Computed values

## HfIr3(100)/LaN(100) Schottky contact
r²SCAN+rVV10 with HSE06 band edges results
remark: this method failed a lab check: a barrier's change between two metals on one substrate
n-SBH: -0.499 eV
p-SBH: 1.14 eV

## GaSe(0001) [P6_3/mmc]/MgGeN2(100) junction
r²SCAN+rVV10 with HSE06 band edges results
band offset VBM(GaSe) − VBM(MgGeN2): 0.913 eV
band offset CBM(GaSe) − CBM(MgGeN2): -1.46 eV

## CdP2(100)/Bi2SiO5(100) junction
r²SCAN+rVV10 with HSE06 band edges results
band offset VBM(CdP2) − VBM(Bi2SiO5): 1.81 eV
band offset CBM(CdP2) − CBM(Bi2SiO5): 0.193 eV

## film of hexagonal NbN(10-10) on Cs2PtCl6(100)
r²SCAN+rVV10 results
shortest nearest-neighbour distance across the interface: 3.20 Å
interface dipole potential step ΔV: 0.253 eV

## film of tetragonal MoO2(101) on CaPdF6(01-12)
r²SCAN+rVV10 results
remark: this method failed a lab check: work of separation
separation work: 2.68 J/m^2

## P63/mmc La(0001) on Pm-3m CsPbF3(110)
r²SCAN+rVV10 results
shortest nearest-neighbour distance across the interface: 2.15 Å
interface dipole potential step ΔV: 0.193 eV

## P63/mmc CuAlO2(11-20) on P63mc AlN(11-20)
r²SCAN+rVV10 with HSE06 band edges results
band offset VBM(CuAlO2) − VBM(AlN): 1.00 eV
band offset CBM(CuAlO2) − CBM(AlN): -1.14 eV

## film of SrPd2(100) on NaInS2(10-14)
r²SCAN+rVV10 results
shortest nearest-neighbour distance across the interface: 2.45 Å
interface dipole potential step ΔV: 0.299 eV

## film of ScAlO3(100) on AlAs(110)
r²SCAN+rVV10 results
separation work: 0.761 J/m^2
shortest nearest-neighbour distance across the interface: 1.81 Å
interface dipole potential step ΔV: -1.17 eV

## CaPdF6(01-12)/Al4C3(0001) junction
r²SCAN+rVV10 with HSE06 band edges results
band offset VBM(CaPdF6) − VBM(Al4C3): -2.94 eV
band offset CBM(CaPdF6) − CBM(Al4C3): -0.648 eV

## WS2(0001)/Si(110) junction, fit 2
r²SCAN+rVV10 with HSE06 band edges results
band offset VBM(WS2) − VBM(Si): -0.0492 eV
band offset CBM(WS2) − CBM(Si): 0.339 eV

## film of AgBr(111) on GaAs(111)A, fit 4
r²SCAN+rVV10 results
shortest nearest-neighbour distance across the interface: 2.39 Å

## Be on amorphous HfO2
r²SCAN with HSE06 band edges results
remark: a learned potential made the glass; doubtful
p-SBH: 4.37 eV

## film of V2AlC(0001) on BaSnO3(100)
r²SCAN+rVV10 results
shortest nearest-neighbour distance across the interface: 1.91 Å
interface dipole potential step ΔV: 1.48 eV

## interface between a-Nb0.6Si0.4O2.3 and 4H-SiC
r²SCAN with hybrid band edges results
remark: a learned potential made the glass; this method failed a lab check: barrier for electrons
conduction band offset (CBO, Nb0.6Si0.4O2.3 relative to 4H-SiC): 0.343 eV

## Tl2PtCl6(100)/SnO2(100) junction, fit 2
r²SCAN+rVV10 with HSE06 band edges results
band offset VBM(Tl2PtCl6) − VBM(SnO2): 2.21 eV
band offset CBM(Tl2PtCl6) − CBM(SnO2): 1.92 eV